Computed values

When ordered Ta₀.₅Nb₀.₅Re (space group Fm-3m, cubic) is calculated with DFT-r2SCAN, the theoretical energy gap is 0.0 eV.

When PbY₂Mn₃Te₁₄ (space group P4mm, tetragonal) is calculated with r2SCAN+rVV10, the maximum local moment m_max is 4.45 μB, the magnetisation μ0M is 0.09 T, the magnitude of the spin polarization at the Fermi level is 14 % and the FM stabilisation energy against the most favourable competing order is -263 meV per magnetic atom.

We ran DFT-r2SCAN on the CuAl₂Si₂As₅(-522) surface (space group P1, triclinic) (remark: may be polar) and found that its surface energy per unit area is 0.8 J/m2.

When CuVO₂ (space group R-3m, rhombohedral) (temperature: 300, mass of: Cu, mass: 197.0) is calculated with Boltzmann equation in PET-OMat, on a structure that the potential relaxed and DFT didn't, with Cu's mass set to 197, the off-diagonal share of the phonon thermal conductivity at 300 K (BTE, machine-learned force field, mass of one atomic species changed) is 0.92 %, the relative contribution of four-phonon processes to the scattering of heat-carrying modes at 300 K, from the Boltzmann transport equation with a machine-learned potential and one element's atomic mass modified is 17.3 %, the κ-weighted median phonon MFP at 300 K with mass substitution on one element (Boltzmann transport, ML force field) is 26.5 nm, the κL along a at 300 K (MLIP + BTE, one element's mass changed) is 14.73 W/mK, the BTE-calculated LTC along the b axis at 300 K using a machine-learned force field with one element assigned a different mass is 14.73 W/mK and the c-axis κL at 300 K (MLIP, phonon BTE, one element's mass modified) is 20.42 W/mK.

We ran r2SCAN, for the best-conducting or the mean polarisation on RaAu (space group Cmcm, orthorhombic) (wavelength: 633, thickness: 10) (remark: above a zero of ε1 at 2.29 eV that is too damped to count) and found that its lowest plasmon energy for the electric field along the most conductive direction or averaged over directions is 7.07 eV.

We ran r2SCAN+U on CuSiBO₄ (space group I-4, tetragonal) (temperature: 300) and found that its lattice thermal conductivity along the most conductive direction at 300 K (BTE, r2SCAN+U) is 8.56 W/mK, its average κL at 300 K without isotope scattering (r2SCAN+U, phonon BTE) is 8.59 W/mK, its four-phonon contribution to the total scattering rate of heat-carrying phonons at 300 K (BTE, r2SCAN+U) is 9.1 %, its MFP above which phonons contribute half of κL at 300 K from the Boltzmann transport equation with r²SCAN+U is 41.9 nm, its κL along a at 300 K (BTE, r2SCAN+U) is 8.56 W/mK and its b-axis κL at 300 K from the phonon BTE with r2SCAN+U is 8.56 W/mK.

We ran vdW-DF3-opt2 on GaSiAsSe (space group R3m, rhombohedral) and found that its volume is 24 Å^3/atom.

We ran evGW0 from r2SCAN on Rb₄CuCdSnSb (space group Pmma, orthorhombic) and found that its smallest direct gap from eigenvalue self-consistent GW0 is 1.09 eV.

We ran DFT-HSE06 on CuMg₄V₃O₁₂ (space group I-42d, tetragonal) and found that its formation energy is -2.5 eV per atom.

We ran DFT-HSE06 on KCaSiH3Br2 (space group Pna21) and found that its theoretical energy gap is 4.2 eV.

We ran a model fitted to full electron-phonon transport (PBEsol, on bands fitted to HSE06's) on magnesium orthotellurate (Mg₃TeO₆) (space group R3, rhombohedral) (carriers: electrons) and found that its optimal orientation-averaged n-type S²σ from a model fitted to full e-ph matrix elements is 4.0 μW/(cm K²).

When CsZnF3 (space group P63/mmc) is calculated with DFT-r2SCAN, the theoretical energy gap is 5.1 eV.

When Sc₇Ti₂TaN₁₀ (space group P6₃/mmc, hexagonal) is calculated with r2SCAN, for the best-conducting or the mean polarisation, the lowest plasmon energy for the electric field along the most conductive direction or averaged over directions is 0.88 eV.

When LiLa2SbS5 (space group Pnma) is calculated with DFT-r2SCAN, the ion-clamped dielectric constant is 8.71, the frequency of the lowest-lying optic mode at the zone centre is 17 cm^-1, the highest Γ-point phonon frequency including LO–TO splitting is 566 cm^-1, the mean Born dynamical charge on Sb is 4.99 e and the refractive index for light polarised along the slowest principal axis is 3.03.

We ran DFT-r2SCAN on In₂Ga₄O₉ (space group P-3c1, trigonal) and found that its formation energy is -1.9 eV per atom.

When HfZrCN (space group R3m, rhombohedral) is calculated with DFT-r2SCAN, the formation energy is -1.6 eV per atom.

When IrGaSi (space group Aea2, orthorhombic) (temperature: 900, bands: hse06, carriers: electrons, doping: 19) is calculated with strained cells' levels (r2SCAN, without spin-orbit coupling), the electron deformation potential is 4.0 eV.

We ran r2SCAN+rVV10 on Rb₄Pd (space group Cmcm, orthorhombic) and found that its shear modulus G is 2 GPa and its modulus of elasticity is 6 GPa.

We ran DFT-r2SCAN on ZnHf₂Zr₃Ta₂O₁₆ (space group P1, triclinic) and found that its formation energy is -3.4 eV per atom.

We ran DFT-PBEsol on Sc₄Nb₅C₄N₅ (space group P-3m1, trigonal) and found that its volume is 11 Å^3/atom.

In the lab, Si3N4 (P63/m) shows a thermal conductivity of 30 W/(m K) (ceramic, hot-pressed with sintering aids). We ran Boltzmann equation in r2SCAN on Si3N4 (space group P3) (temperature: 300) and found that its avg. lattice thermal conductivity (LTC) at 300 K with the r2SCAN meta-GGA is 121.4 W/mK, its κ_lat along the lowest-conductivity axis (T = 300 K, BTE, r²SCAN) is 114.88 W/mK, its lattice thermal conductivity anisotropy ratio κ_max/κ_min at 300 K (BTE, r2SCAN) is 1.17, its average frequency-normalised phonon linewidth at 300 K (Boltzmann transport, r2SCAN) is 0.18 % and its r2SCAN BTE coherent share of κ_lat at 300 K is 0.32 %.

When 3R-CuRhO₂ (temperature: 300) is calculated with r2SCAN+U, the lattice thermal conductivity along the most conductive direction at 300 K (BTE, r2SCAN+U) is 73.63 W/mK, the average κL at 300 K without isotope scattering (r2SCAN+U, phonon BTE) is 73.35 W/mK, the four-phonon contribution to the total scattering rate of heat-carrying phonons at 300 K (BTE, r2SCAN+U) is 22.3 %, the MFP above which phonons contribute half of κL at 300 K from the Boltzmann transport equation with r²SCAN+U is 79.4 nm, the κL along a at 300 K (BTE, r2SCAN+U) is 73.63 W/mK and the b-axis κL at 300 K from the phonon BTE with r2SCAN+U is 73.63 W/mK.

When the β-trimagnesium diarsenide(20-21) surface (space group P-3m1, trigonal) is calculated with r2SCAN+rVV10, the surface energy per unit area is 0.8 J/m2.

We ran HSEsol on AgGeSbSe₃ (space group Cc, monoclinic) and found that its formation energy is -0.2 eV per atom.

When ordered AlAs₀.₂₅P₀.₇₅ (space group P6₃mc, hexagonal) is calculated with DFT-HSE06, the theoretical energy gap is 2.5 eV.

When Ba₄MgSnNb₂O₁₂ (space group R-3m, rhombohedral) is calculated with DFT-r2SCAN, the shear modulus G is 90 GPa and the modulus of elasticity is 223 GPa.

We ran r2SCAN, without spin-orbit coupling, over all directions on ordered Ge₀.₇₅Si₀.₂₅O₂ (space group Immm, orthorhombic) and found that its me* is 0.32 m_0.

We ran r2SCAN+U on Lu7BiMo4O24 (space group P1) and found that its B0 is 125 GPa.

When SrMgCoH₆ (space group P4/nmm, tetragonal) is calculated with DFT-r2SCAN (remark: the magnetic order is undecided), the maximum local moment m_max is 0.38 μB, the magnetisation μ0M is 0.00 T, the magnitude of the spin polarization at the Fermi level is 0.00 % and the FM stabilisation energy against the most favourable competing order is -7 meV per magnetic atom.

We ran DFT-r2SCAN on Mn₂HF₃ (space group P2₁/c, monoclinic) and found that its B0 is 75 GPa.

Experimentally, PbSnS2 (Pnma) has an optical gap of 1.05 eV. We ran DD-RSH-CAM with spin-orbit coupling on PbSnS2 (space group Pmc21) and found that its theoretical energy gap is 0.8 eV.

When CsInSb4 (space group C2) (temperature: 300) is calculated with derived from AMSET without the carriers' screening of phonons (r2SCAN's bands fitted to HSE06's, with spin-orbit coupling), and from the phonons' Boltzmann equation (r2SCAN+rVV10), the figure of merit zT at 600 K and optimal electron doping, with κl scaled from its 300 K value is 2.02.